DFT results

Within HSE06 with spin-orbit coupling where it matters, at 300 K, ordered PbZr<sub>0.5</sub>Ti<sub>0.5</sub>O<sub>3</sub> [#107] is found to have a density-of-states mass of the electrons in HSE06 of 0.38 mₑ. Ba<sub>3</sub>Sb<sub>2</sub>O<sub>8</sub> [#166] was studied in HSE06 with spin-orbit coupling where it matters, at 300 K, where its density-of-states mass of the electrons in HSE06 equals 0.42 mₑ. Within HSE06 with spin-orbit coupling where it matters, at 300 K, ZnHfN<sub>2</sub> [#156] is found to have a density-of-states mass of the electrons in HSE06 of 3.47 mₑ. Within HSE06 with spin-orbit coupling where it matters, at 300 K, Ca<sub>3</sub>CrN<sub>4</sub> [#31] is found to have a density-of-states mass of the electrons in HSE06 of 4.73 mₑ. Within HSE06 with spin-orbit coupling where it matters, at 300 K, YAlO<sub>3</sub> [#62] is found to have a density-of-states mass of the electrons in HSE06 of 3.29 mₑ. CaCu<sub>2</sub>O<sub>4</sub> [#88] was studied in HSE06 with spin-orbit coupling where it matters, at 300 K, where its density-of-states mass of the electrons in HSE06 equals 2.14 mₑ. TiO(SO4) [Pnma] was studied in HSE06 with spin-orbit coupling where it matters, at 300 K, where its density-of-states mass of the electrons in HSE06 equals 4.71 mₑ. Within HSE06 with spin-orbit coupling where it matters, at 300 K, In<sub>6</sub>TeO<sub>12</sub> [#148] is found to have a density-of-states mass of the electrons in HSE06 of 0.23 mₑ. Within HSE06 with spin-orbit coupling where it matters, at 300 K, CaCdO<sub>2</sub> [#123] is found to have a density-of-states mass of the electrons in HSE06 of 0.23 mₑ. cubic Pb<sub>2</sub>MgTeO<sub>6</sub> was studied in HSE06 with spin-orbit coupling where it matters, at 300 K, where its density-of-states mass of the electrons in HSE06 equals 0.78 mₑ. Within HSE06 with spin-orbit coupling where it matters, at 300 K, MgSn2O5 [Cmcm] is found to have a density-of-states mass of the electrons in HSE06 of 0.30 mₑ. Within HSE06 with spin-orbit coupling where it matters, at 300 K, ordered Sn<sub>0.5</sub>Ge<sub>0.5</sub>O<sub>2</sub> [#109] is found to have a density-of-states mass of the electrons in HSE06 of 0.25 mₑ. Ba<sub>2</sub>Sc<sub>2</sub>O<sub>5</sub> [#55] was studied in HSE06 with spin-orbit coupling where it matters, at 300 K, where its density-of-states mass of the electrons in HSE06 equals 1.11 mₑ. Within HSE06 with spin-orbit coupling where it matters, at 300 K, CdCN2 [R-3m] is found to have a density-of-states mass of the electrons in HSE06 of 1.47 mₑ. Ba<sub>3</sub>In<sub>2</sub>WO<sub>9</sub> [#164] was studied in HSE06 with spin-orbit coupling where it matters, at 300 K, where its density-of-states mass of the electrons in HSE06 equals 7.87 mₑ. Within HSE06 with spin-orbit coupling where it matters, at 300 K, Mg<sub>2</sub>GaPN<sub>4</sub> [#82] is found to have a density-of-states mass of the electrons in HSE06 of 0.68 mₑ. Within HSE06 with spin-orbit coupling where it matters, at 300 K, MgZnO2 [Pna21] is found to have a density-of-states mass of the electrons in HSE06 of 0.33 mₑ. orthorhombic Ag<sub>2</sub>CrO<sub>4</sub> was studied in HSE06 with spin-orbit coupling where it matters, at 300 K, where its density-of-states mass of the electrons in HSE06 equals 6.92 mₑ. Ti<sub>4</sub>As<sub>2</sub>O<sub>11</sub> [#15] was studied in HSE06 with spin-orbit coupling where it matters, at 300 K, where its density-of-states mass of the electrons in HSE06 equals 2.82 mₑ. Within HSE06 with spin-orbit coupling where it matters, at 300 K, M'-fergusonite HoTaO<sub>4</sub> (remark: without spin-orbit coupling) is found to have a density-of-states mass of the electrons in HSE06 of 2.95 mₑ. Within HSE06 with spin-orbit coupling where it matters, at 300 K, cubic PbTiO<sub>3</sub> [#221] is found to have a density-of-states mass of the electrons in HSE06 of 3.79 mₑ. B<sub>6</sub>P [#166] (carriers: electrons) was studied in HSE06 with spin-orbit coupling where it matters, at 300 K, where its density-of-states mass of the electrons in HSE06 equals 0.94 mₑ. AgCd<sub>2</sub>AlO<sub>4</sub> [#121] was studied in HSE06 with spin-orbit coupling where it matters, at 300 K, where its density-of-states mass of the electrons in HSE06 equals 0.28 mₑ. clinopyroxene MgGeO<sub>3</sub> was studied in HSE06 with spin-orbit coupling where it matters, at 300 K, where its density-of-states mass of the electrons in HSE06 equals 0.38 mₑ. ScGaO<sub>3</sub> [#12] was studied in HSE06 with spin-orbit coupling where it matters, at 300 K, where its density-of-states mass of the electrons in HSE06 equals 0.45 mₑ. Within HSE06 with spin-orbit coupling where it matters, at 300 K, BaSb<sub>2</sub>O<sub>6</sub> [#162] is found to have a density-of-states mass of the electrons in HSE06 of 0.44 mₑ. TiSnO<sub>4</sub> [#109] was studied in HSE06 with spin-orbit coupling where it matters, at 300 K, where its density-of-states mass of the electrons in HSE06 equals 1.07 mₑ. Within HSE06 with spin-orbit coupling where it matters, at 300 K, scheelite-type PbMoO<sub>4</sub> is found to have a density-of-states mass of the electrons in HSE06 of 4.15 mₑ. BaMg<sub>2</sub>O<sub>3</sub> [#36] was studied in HSE06 with spin-orbit coupling where it matters, at 300 K, where its density-of-states mass of the electrons in HSE06 equals 0.38 mₑ. Within HSE06 with spin-orbit coupling where it matters, at 300 K, Mg<sub>3</sub>MoN<sub>4</sub> [#31] is found to have a density-of-states mass of the electrons in HSE06 of 4.95 mₑ. Sr2Nb2O7 [Cmc21] was studied in HSE06 with spin-orbit coupling where it matters, at 300 K, where its density-of-states mass of the electrons in HSE06 equals 1.46 mₑ. Within HSE06 with spin-orbit coupling where it matters, at 300 K, Ba2Sn3O8 [C2/m] is found to have a density-of-states mass of the electrons in HSE06 of 0.38 mₑ.